zinc-blende cadmium telluride (F-43m, No. 216), Nb substitutional on Cd by r2SCAN+rVV10 → d_NN(Nb–Te) at q = +2 2.70 Å, displacement of Nb from the lattice site in charge state +2 0.06 Å, d_NN(Nb–Te) at q = +1 2.77 Å, displacement of Nb from the lattice site in charge state +1 0.07 Å, d_NN(Nb–Te) at q = 0 2.80 Å, displacement of Nb from the lattice site in charge state 0 0.15 Å